[r2SCAN+U] MoLaO3 [Cmcm]: calculated band gap = 2.28 eV
[r2SCAN meta-GGA] corundum-type Ta2Mg4O9: lattice thermal conductivity along a at 300 K by the Boltzmann equation in r2SCAN = 7.52 W/(m K), lattice thermal conductivity along b at 300 K by the Boltzmann equation in r2SCAN = 7.52 W/(m K), lattice thermal conductivity along c at 300 K by the Boltzmann equation in r2SCAN = 8.43 W/(m K), free path beyond which half of the heat is carried at 300 K by the Boltzmann equation in r2SCAN = 68.7 nm, mean lattice thermal conductivity with one isotope of each element at 300 K by the Boltzmann equation in r2SCAN = 7.90 W/(m K), share of the heat-carrying phonons' scattering that is by four-phonon collisions at 300 K by the Boltzmann equation in r2SCAN = 3.9 %
[r2SCAN meta-GGA] GaInCdGeN4 [P1]: bulk modulus = 162 GPa
[r2SCAN+rVV10] ordered Mg0.5Hg0.5In [P4/mmm]: net magnetic moment = 0.00 μB/atom
[r2SCAN meta-GGA] Ag3CdGa2 [P-62m]: volume = 17.6 Å³/atom
[G0W0 with spin-orbit coupling] Li13I17 [C2]: calculated band gap = 2.74 eV
[r2SCAN meta-GGA] rutile CrO2 [P42/mnm]: density = 4.94 g/cm³, energy above competing phases = -25 meV/atom, cohesive energy = 5.24 eV/atom, states at Fermi level = 0.14 per eV per atom; vs measured: density = 4.9 g/cm³, cohesive energy = 5.16 eV per atom
[r2SCAN+rVV10] Ca4LiNaSb2O2(112) slab [P-4m2]: surface energy = 0.80 J/m2
[r2SCAN's bands fitted to HSE06's (with spin-orbit coupling)] Ag3Sn5P6 [I-43m], temperature: 900, bands: hse06, carriers: electrons, doping: 19: band gap of the bands used, in HSE06 with spin-orbit coupling = 0.98 eV
[r2SCAN meta-GGA] CoFeYSi2 [I-4m2]: density = 5.88 g/cm³, energy above competing phases = 19 meV/atom, cohesive energy = 5.22 eV/atom, states at Fermi level = 0.42 per eV per atom
[phonons alone in r2SCAN, at 300 K] fluorite-type NiSi2, spin-orbit: if heavy: phonon-limited resistivity at 300 K in r2SCAN, with any correction for spin-orbit coupling = 11.69 μΩ cm, mean free path of electrons at 300 K in r2SCAN, with any correction for spin-orbit coupling = 14.0 nm
[r2SCAN+U] TiTaO4 [P-421m]: mean linear thermal expansion at 300 K in the full quasi-harmonic approximation by r2SCAN+U = 3.6 10⁻⁶/K, share of the positive part of the expansion at 300 K that modes with a negative Grüneisen parameter cancel, by r2SCAN+U = 14 %, ratio of the lattice thermal conductivity to the linear expansion at 300 K in r2SCAN+U = 2.92 MW/m
[r2SCAN+rVV10] MoO3 [P-62m]: density = 3.94 g/cm³, energy above competing phases = 41 meV/atom, cohesive energy = 5.69 eV/atom; vs measured: MoO3 (Pnma): density = 4.696 g/cm³ (299 K); MoO3 (orthorhombic, Pnma): cohesive energy = 2136 kJ/mol (atomization energy at 0 K)
[r2SCAN meta-GGA] InLa3O6(110) slab [Cmc21]: ionization energy = 5.15 eV
[r2SCANh] AlLiAs2 [Pca21] (remark: without LO-TO splitting): highest zone-center phonon frequency = 408 cm-1
[r2SCAN meta-GGA] CuCaLiSiS4(10-12) slab [P31] (remark: perhaps lowered by a distortion): surface energy = 0.49 J/m2
[HSE06+D3] IrAsS3 [Pnma]: volume = 17.5 Å³/atom
[r2SCAN meta-GGA] Ti2AlCs2BO8(102) slab [I-42d]: surface energy = 0.78 J/m2
[G₀W₀@r2SCAN (with r2SCAN's spin-orbit coupling added)] SnIn2ZnP4 [I-42m]: calculated least direct gap by G0W0 with spin-orbit coupling = 1.50 eV, calculated excess of the least direct gap over the band gap by G0W0 with spin-orbit coupling = 0.00 eV
[HSE06 hybrid DFT] LaZnAlP2O [Pmn21]: volume = 19.6 Å³/atom
[r2SCAN+rVV10] ordered ScSb0.5As0.5 [R-3m]: calculated band gap = 0.00 eV
[r2SCAN meta-GGA] MoTc2Si [P42/mmc], (210) surface: surface energy = 2.34 J/m2
[r2SCAN+rVV10] Pb2Nb2Te [P4/nmm]: formation energy = -0.19 eV/atom
[r2SCAN meta-GGA] Ti2SiO5 [I41/amd]: formation energy = -3.09 eV/atom
[HSE06 hybrid DFT] Ir3GdO6 [C2/m]: calculated band gap = 3.29 eV
[r2SCAN meta-GGA] MgLi3GeP3(11-2) slab [Cc]: surface energy = 0.68 J/m2
[r2SCAN, from the optical spectrum] Bi2La5O12 [C2/m]: plasma energy of the free electrons = 1.28 eV
[HSE06 hybrid DFT] Cu3PSe3S [Cm]: calculated least direct gap = 1.51 eV, density = 5.10 g/cm³, energy above competing phases = 15 meV/atom
[r2SCAN meta-GGA] BeZrSi [P63/mmc]: formation energy = -0.79 eV/atom
[optB86b-vdW] Ag2Ti [P-3m1]: net magnetic moment = 0.00 μB/atom
[PBE0, of the electrons alone, at long wavelengths] Lu2O3 [Amm2]: birefringence = 0.067, refractive index = 1.800; vs measured: Lu2O3 (Ia-3): refractive index = 1.9349 (at 589 nm)
[HSE06 hybrid DFT] BaC2O5 [Cm]: volume = 14.5 Å³/atom